{"formula": "Pd₂In₃", "sg": "#164", "case": "Pb_In center (6-fold site), 1 in 18", "xc": "vdW-DF-cx", "density of states within about 0.4 eV of the Fermi level [states/eV per atom]": 0.299}
{"formula": "NiAs-type ScTe", "sg": "P63/mmc", "case": "Mo substituting for Sc, 1 in 24", "xc": "r²SCAN", "density of states within about 0.4 eV of the Fermi level [states/eV per atom]": 0.751}
{"formula": "IrSn₂", "sg": "#225", "case": "As_Sn center, 1 in 16", "xc": "GGA-PBEsol", "density of states within about 0.4 eV of the Fermi level [states/eV per atom]": 0.421}
{"formula": "Zr₅Ag", "sg": "#123", "case": "(101) surface, 9.2 Å film", "xc": "r²SCAN", "surface energy [J/m2]": 1.8}
{"formula": "W₂TiSi₂C₅", "sg": "#160", "case": "neutral W_Si center (site 1 of 2), 40-atom cell", "xc": "GGA-PBEsol", "density of states within about 0.4 eV of the Fermi level [states/eV per atom]": 0.397}
{"formula": "KAcSeTe", "sg": "#160", "case": "neutral V_Te center, 28-atom cell", "xc": "SCAN+rVV10", "net spin moment of the cell [μB]": 0.000, "largest spin moment on one atom [μB]": 0.000}
{"formula": "CrCo2Ga", "sg": "Fm-3m", "xc": "DFT-LDA", "density of states within about 0.4 eV of the Fermi level [states/eV per atom]": 1.073, "spin polarisation near the Fermi level [%]": 72.66, "largest spin moment on one atom [μB]": 1.468}
{"formula": "Ti4Mo3", "sg": "C2/m", "xc": "HSE", "density of states within about 0.4 eV of the Fermi level [states/eV per atom]": 1.028}
{"formula": "PbCd₂STe₂", "sg": "#156", "case": "(112̄0) surface, 7.0 Å film", "xc": "sX-LDA", "calculated smallest direct gap [eV]": 1.990}
{"formula": "Bi₂Te₂Se", "sg": "#12", "xc": "rev-vdW-DF2", "volume [Å³/atom]": 33}
{"formula": "NbVMo₂F₁₂", "sg": "#139", "xc": "GGA-PBEsol", "remark": "not the ground state; doubtful: the cell and its end members may not have kept one structure", "energy of mixing from VMoF6 and NbMoF6 in the P4/mmm structure [meV/atom]": -1.864}
{"formula": "Sc₅As₄Se", "sg": "#71", "case": "neutral V_Sc center (site 1 of 3), 30-atom cell", "xc": "DFT-LDA", "density of states within about 0.4 eV of the Fermi level [states/eV per atom]": 0.187}
{"formula": "La₃Pd₂Au₃", "sg": "#63", "xc": "r²SCAN", "lattice constant a [Å]": 4.214, "lattice constant b [Å]": 10.68, "lattice constant c [Å]": 17.12, "density [g/cm³]": 10.52, "mean distance to the nearest neighbour [Å]": 2.869, "shortest distance between two atoms [Å]": 2.762}
{"formula": "SrGaNbO₅", "sg": "#15", "xc": "r²SCAN", "onset of strong absorption (10 per μm) [eV]": 4.231, "reflectance at 589 nm [%]": 13.27, "refractive index at 589 nm": 2.146, "extinction coefficient at 589 nm": 0.000, "refractive index at 193 nm": 1.690, "extinction coefficient at 193 nm": 0.806}
{"formula": "Cs₂PdCuCl₆", "sg": "#139", "case": "neutral Csᵢ center, 30-atom cell", "xc": "GGA-PBEsol", "density of states within about 0.4 eV of the Fermi level [states/eV per atom]": 0.195}
{"formula": "RuRh2Pd", "sg": "R-3m", "case": "(11-20) surface, 5.4 Å film", "xc": "r2SCAN+SOC", "surface energy [J/m2]": 2.5}